Simulation summary

When Al5AgTi2 (No. 3) is calculated with GGA-PBEsol, the average Ag-site bond length (12 nearest neighbors) is 2.828 Å.
We ran GGA-PBE on AgAu3S2 (C2/m) and found that its average Ag-site bond length (12 nearest neighbors) is 3.294 Å.
When AgCo (No. 10) is calculated with GGA-PBEsol, the average Ag-site bond length (12 nearest neighbors) is 2.698 Å.